DFT results

With PET-OMAD-S (machine-learned potential), we obtain for a neutral He interstitial (He(i)) in cubic AlF3 (64-site supercell, μ_Al at the Al-rich limit) an energy of formation of 0.26 eV. With r²SCAN, we obtain for a Rh substitutional on Ge (Rh(Ge)) (4-fold site) in γ-Ge3N4 (on 1 of 12 sublattice sites) (remark: doubtful: the moment doesn't fit the electron count, so bands are partly filled on this k-mesh) a net spin magnetisation per cell of 0.834 μ_B and a maximum atom-resolved spin moment of 0.483 μ_B. With B3LYP, we obtain for NaInGe2O6 [C2/c] a calculated largest energy gap near the Fermi level of 4.671 eV and a calculated E_gap (HOMO-LUMO) of 4.671 eV. With PBEsol, we obtain for orthorhombic TiAuIn [Cmcm] a Hill shear modulus of 47.20 GPa, an isotropic Young's modulus in the Voigt–Reuss–Hill (VRH) scheme of 126.4 GPa, a Voigt-Reuss-Hill Poisson ratio ν_VRH of 0.339, a polycrystalline longitudinal sound velocity of 4.186 km s⁻¹, a vt (polycrystal) of 2.068 km s⁻¹ and an elastic Debye temperature θD of 263.6 K. Calculations on the (100) surface plane of orthorhombic CsTlCu2Cl4 [I222] (18.4 Å thick) with PBEsol yield a γ_surf of 0.11 J m-2. Calculations on trigonal TiSnSSe3 [P3m1] with r2SCAN+D3(BJ) yield a lattice parameter along the a axis of 3.659 Å and a lattice constant c of 24.25 Å. With PET-OMat-S (machine-learned potential), we obtain for tetragonal CsRb4Br5 [I4/mmm] a volume per atom of 44.9 Å³ per atom. Calculations on the (111) surface plane of cubic TbB6 [Pm-3m] (9.4 Å thick) with optPBE-vdW yield a net magnetic moment μ of 0.83 μ_B/atom. With r²SCAN, we obtain for the (10-10) surface of BaMgAu2Zn2 [P-3m1] (3.9 Å film) a mean NN distance of 2.779 Å, a geometric slab thickness excluding atomic radii of 3.329 Å and a separation of the closest pair of atoms of 2.600 Å. With r2SCAN+SOC, we obtain for a neutral B interstitial (B(i)) in monoclinic Sr3Mg2In9 [C2/m] (pure-element reservoirs, 28-atom supercell) (remark: doubtful: it includes the strain energy of another functional's geometry) an energy of formation of 1.75 eV. With PBEsol, we obtain for the (11-20) surface plane of trigonal Cs2SiH6 [P-3m1] (11.5 Å thick) a γ_surf of 0.33 J m-2. With r2SCAN+SOC, we obtain for the (11-20) surface plane of hexagonal Mo4GaGeC2 [P-6m2] (6.2 Å thick) a calculated energy band gap of 0.00 eV. With HSEsol, we obtain for the (11-20) surface of CaZn [R-3m] (4.3 Å film) (remark: doubtful: it includes the strain energy of another functional's geometry) a γ_surf of 0.74 J m-2. Calculations on tetragonal LaCoC2 [P41] with HSE06 yield a calculated largest energy gap near the Fermi level of 0.392 eV and a calculated E_gap (HOMO-LUMO) of 0.392 eV. With PET-OMat-S (machine-learned potential), we obtain for the (11-20) surface plane of trigonal Cd3S2Te [P3m1] (10.7 Å thick) a γ_surf of 0.21 J m-2. Calculations on Ca substituting for Na in NaCrF6 [Fm-3m] (1 in 4) with r2SCAN+rVV10 yield a spin polarization P close to the Fermi level of 100 %, a net spin magnetisation per cell of 5 μ_B and a maximum atom-resolved spin moment of 1.229 μ_B.